Simulation summary

Crystal & Symmetry & Case & Method & Remark & Result \\
\hline
W3MoS7Se & Pm & neutral Se self-interstitial, 24-atom cell, from the pure elements & r2SCAN+rVV10 & doubtful: the cells may differ in a second way, such as a distortion that only some of them made, so their differences needn't come from the stated change & energy of formation 2.9 eV \\
Sr3Co2RhIr3Ge6 & F222 & - & r2SCAN & - & ΔH_f -0.6 eV/atom \\
In4As3PS4 & Cm & - & HSE06 & doubtful: it includes the strain energy of another functional's geometry & excess enthalpy over a mechanical mixture of P21/m InAsS and P21/m InPS -1.180 meV atom⁻¹ \\
CePd2Si2 & I4/mmm & - & HISS & - & magnetic moment 0.2 μB per atom \\
Ag2GeSTe2 (0 1 0) surface & Cmc2_1 & 10.9 Å film & HSE06 & - & calculated E_g^dir 1.196 eV \\
In5GaP5As & P3m1 & C substituting for P (site 4 of 5), 1 in 20 & LDA & doubtful & net magnetic moment of the simulation cell (spin only) 0.484 μ_B; highest spin moment of any atom 0.032 μ_B \\
Ti3Sb (1 1 1) surface & Pm-3m & 4.7 Å film & LDA & - & workfunction 4.3 eV \\
Sb2STe2 & P-1 & neutral vacant Te site (site 1 of 3), 30-atom cell, from the pure elements & vdW-DF & doubtful: it includes the strain energy of another functional's geometry & energy of formation 1.0 eV \\
Al3As2Sb (0 1 0) surface & Pmn2_1 & 12.4 Å film & PBEsol & - & E_vac − E_CBM 4.4 eV \\
TiTaV2O6 & R3 & neutral Ta-on-V antisite (site 1 of 2), 40-atom cell & PBEsol & - & density of electronic states g(E) within roughly 0.4 eV on either side of the Fermi level 0.444 states/eV per atom; spin polarization P close to the Fermi level 16.01 %; net magnetic moment of the simulation cell (spin only) 13.18 μ_B; highest spin moment of any atom 1.409 μ_B \\
InAl2PSb2 (11-20) surface & P3m1 & 10.7 Å film & MS-B86bl & - & E_vac − E_CBM 4.0 eV \\
Mg2CdZnS4 & Cm & (010) surface, 9.9 Å film & r2SCAN & - & E_vac − E_CBM 3.4 eV \\
HfSeTe & Cm & sheet, 2 layers & r2SCAN+D3(BJ) & - & E_vac − E_CBM 4.8 eV \\
Zr2Pd3NiAl2 & P3m1 & neutral Ni vacancy, 32-atom cell, from the pure elements & r2SCAN & - & energy of formation 2.0 eV \\
RhNiAl2 & P4/mmm & Ge on the Al site (site 1 of 2), 1 in 12 & MACE-MPA-0 (machine-learned potential) & - & substitution energy 1.3 eV \\
Sc2Pd3Al (10-10) surface & P-3m1 & 3.9 Å film & HSEsol & - & workfunction 3.7 eV \\
BaRh2Sb (10-10) surface & R-3m & 7.8 Å film & r2SCAN+rVV10 & doubtful: the average over energy may be far from the value at the Fermi level itself, and can even change the other way & density of electronic states g(E) within roughly 0.2 eV on either side of the Fermi level 0.498 states/eV per atom \\
InGa4As4Sb & Cm & - & PET-OMat-S (machine-learned potential) & - & elastic Debye temperature θ_D 277.8 K \\
Ga2BAs2Sb & Imm2 & - & SevenNet-0+D3(BJ) (machine-learned potential) & - & mean atomic volume 20 Å3/atom \\
Na4CuAgCl6 & Cmmm & - & r2SCAN & - & elastic Debye temperature θ_D 267.2 K \\
L12 CrPt3 & - & Ca on the Cr site, 1 in 8 & r2SCAN & - & substitution energy -0.7 eV \\
La2Pt4AlSi3 & C222 & neutral Al self-interstitial, 30-atom cell, from the pure elements & GAM & doubtful: it includes the strain energy of another functional's geometry & energy of formation 2.8 eV \\
AgCuIn4 & Cccm & Ni substituting for Cu, 1 in 6 & HSE06 & doubtful & density of electronic states g(E) within roughly 0.4 eV on either side of the Fermi level 0.318 states/eV per atom \\
MnCu2O5 & C2/m & neutral vacant Cu site (4-fold site), 32-atom cell & PBEsol & - & density of electronic states g(E) within roughly 0.4 eV on either side of the Fermi level 0.466 states/eV per atom; spin polarization P close to the Fermi level -15.02 %; net magnetic moment of the simulation cell (spin only) 1.972 μ_B; highest spin moment of any atom 0.281 μ_B \\